Computed values

crystal	symmetry	system	method	remark	result
rhombohedral ordered Hg0.8Zn0.2S0.4Te0.6	R3m	on the lattice of Cd4ZnS2Te3	PBEsol	-	lowest zone-centre optic mode frequency (negative when imaginary) 14.72 1/cm
orthorhombic TiAl2	Cmmm	-	HSE06	-	lowest zone-centre optic mode frequency (negative when imaginary) 223.8 1/cm
orthorhombic Mn3HgS3Te	Pmm2	-	PBEsol	not the ground state	lowest zone-centre optic mode frequency (negative when imaginary) 25.48 1/cm
orthorhombic CaZr2SeO8	Cmmm	-	PBEsol	-	lowest zone-centre optic mode frequency (negative when imaginary) 88.76 1/cm; average ε∞ 4.801; mean long-wavelength refractive index 2.191
HfZrNiS4	Cm	+2% biaxial strain in the (001) plane	PET-OMat-S+D3(BJ) (machine-learned potential)	-	lowest zone-centre optic mode frequency (negative when imaginary) 95.18 1/cm
Cu2Pt3	P-3m1	-	MACE-MPA-0 (machine-learned potential)	-	lowest zone-centre optic mode frequency (negative when imaginary) 76.49 1/cm
tetragonal BaCa4Cd	P4/mmm	-3% biaxial strain in the (001) plane	AM05	-	lowest zone-centre optic mode frequency (negative when imaginary) 37.71 1/cm
hexagonal Mn3N	P6_322	-	PBEsol	not the ground state	lowest zone-centre optic mode frequency (negative when imaginary) 152.9 1/cm
4H-tin disulfide	-	+0.75% shear strain between [1-100] and [11-20]	PET-OMat-S+D3(BJ) (machine-learned potential)	-	lowest zone-centre optic mode frequency (negative when imaginary) 27.37 1/cm
GePTe3	R-3	-1.5% biaxial strain in the (0001) plane	r2SCAN+D3(BJ)	doubtful: it relaxed to a cell whose proportions differ from the given one's by over 8%	lowest zone-centre optic mode frequency (negative when imaginary) 26.68 1/cm
rhombohedral Pb3MgPtTe5	R3m	-	PBEsol	-	lowest zone-centre optic mode frequency (negative when imaginary) 31.20 1/cm
orthorhombic WMo2C3	Amm2	-	PBEsol	-	lowest zone-centre optic mode frequency (negative when imaginary) 160.9 1/cm; EPC constant λ 0.168; electron MFP at 300 K 22.70 nm
monoclinic Li2InYSe4	P2/m	-	r2SCAN	-	lowest zone-centre optic mode frequency (negative when imaginary) 59.71 1/cm
trigonal ordered In0.5Ga0.5P0.5As0.5	P3m1	-1.6% biaxial strain in the (10-10) plane	PET-OMAD-S (machine-learned potential)	-	lowest zone-centre optic mode frequency (negative when imaginary) 31.08 1/cm
hexagonal YTiB4	P6/mmm	-	PBEsol	-	lowest zone-centre optic mode frequency (negative when imaginary) 225.0 1/cm; phonon-limited in-plane resistivity ρab at 300 K 6.691 uOhm cm; e-ph resistivity at 300 K (I ∥ c) 10.84 uOhm cm; EPC constant λ 0.252; electron MFP at 300 K 15.94 nm
tetragonal CdSnZn2Te4	I-4	-	r2SCAN+D3(BJ)-ATM	-	lowest zone-centre optic mode frequency (negative when imaginary) 26.08 1/cm; average ε∞ 9.255; mean long-wavelength refractive index 3.042
orthorhombic W2CoPt	Pmm2	-	PET-OMat-S (machine-learned potential)	-	lowest zone-centre optic mode frequency (negative when imaginary) 81.26 1/cm
trigonal CdBe7S5Se3	P3m1	+1.5% biaxial strain in the (0001) plane	r2SCAN	-	lowest zone-centre optic mode frequency (negative when imaginary) 38.68 1/cm; average ε∞ 5.269; mean long-wavelength refractive index 2.295; birefringence Δn (ne − no) 0.032
tetragonal LiPdAu6	I4/mmm	-	PET-OMat-S (machine-learned potential)	-	lowest zone-centre optic mode frequency (negative when imaginary) 52.47 1/cm
tetragonal Ba3CoN2O	P4/mmm	-	r2SCAN	-	lowest zone-centre optic mode frequency (negative when imaginary) 48.45 1/cm
Mg2V3O8	P63mc	on the lattice of Mg2Mo3O8	PBEsol	doubtful: the cells may differ in a second way, such as a distortion that only some of them made, so their differences needn't come from the stated change	lowest zone-centre optic mode frequency (negative when imaginary) -67.17 1/cm
monoclinic CaCu2Sn2	C2/m	on the lattice of SrCu2Sn2	r2SCAN	-	lowest zone-centre optic mode frequency (negative when imaginary) 88.46 1/cm
tetragonal Sr2K2NiO2S2	I4/mmm	-	MACE-MPA-0 (machine-learned potential)	-	lowest zone-centre optic mode frequency (negative when imaginary) -160.2 1/cm
cubic Cu3AsS4	P-43m	+2.4% biaxial strain in the (001) plane	PET-OMAD-S (machine-learned potential)	-	lowest zone-centre optic mode frequency (negative when imaginary) 75.13 1/cm